GeNb2Te4 (space group P21/c) by HSE → calculated least direct gap 0.49 eV, calculated band gap with spin-orbit coupling 0.22 eV
Ag$_2$MgSiSe$_4$ (space group I-4) by HSE → calculated least direct gap 2.28 eV